Al2GaScO6 in R3, #146 by r2SCAN → bulk modulus B 224 GPa
HfCu3O5 in P2_1, #4 by r2SCAN → maximum local magnetic moment 0.58 μ_B, ferromagnetic stabilization energy relative to the lowest competing magnetic order -65 meV per magnetic atom
Ta5C3 in P2/m by r2SCAN → calculated E_g 0.00 eV
Sr2GaRu2VO10 in P1 by r2SCAN → density 5.25 g/cm^3, cohesive energy 5.45 eV/atom
SnAlPtIrZr2Li2 in R3m, #160 by HSEsol → calculated E_g 1.96 eV
Au6Ti in C2/m, #12 by r2SCAN → V/N 17.3 Å³/atom
Bi2Se3 in C2/m by r2SCAN+D4 → density 7.44 g/cm^3, decomposition energy ΔE_d (compound minus competing phases) 63 meV per atom; vs experiment: Bi2Se3 (R-3m): density 7.7 g/cm³ (293 K)
LiGaS2 in Pca21 by HSE06 → frequency of the most intense IR-active phonon with the HSE06 hybrid functional 353 cm⁻¹, IR intensity of the strongest mode (HSE06) 222 km/mol per formula unit, ΣI_IR/V (all modes, HSE06) 17.81 km/mol per Å³, HSE06 intensity of the strongest IR band as a share of the total IR intensity 16 %, maximum phonon frequency ω_max at Γ (HSE06, no NAC) 423 cm⁻¹
MoVLiO6 in Cm, #8 by r2SCAN+rVV10 → density 4.05 g/cm^3, decomposition energy ΔE_d (compound minus competing phases) 9 meV per atom, cohesive energy 5.64 eV/atom
V5La2Sb3 in Amm2, #38 by r2SCAN+rVV10 → V/N 22.9 Å³/atom
Cu3GaO6 in Ia-3 by r2SCAN → maximum local magnetic moment 0.90 μ_B, J_s 0.00 T, ferromagnetic stabilization energy relative to the lowest competing magnetic order -25 meV per magnetic atom
VTa2 in Cmmm, #65 by the learned potential PET-OMATPES, at its own relaxed structure and not DFT's → MLIP-relaxed volume 16.79 Å³/atom, formation energy ΔE_f with structures relaxed and evaluated by a machine-learned interatomic potential 0.017 eV/atom, energy relative to competing phases from a machine-learning potential at its own optimized geometries 78 meV per atom